DFT results

r2SCAN+rVV10 gives Cs2CrNp2S6 (C2/m) a centre of gravity of the occupied Cs 5p states with respect to the top of the valence band of -9.40 eV, a centre of gravity of the occupied Cr 3d states with respect to the top of the valence band of -2.80 eV, a centre of gravity of the occupied Np 5f states with respect to the top of the valence band of -0.98 eV and a centre of gravity of the occupied S 3p states with respect to the top of the valence band of -3.06 eV.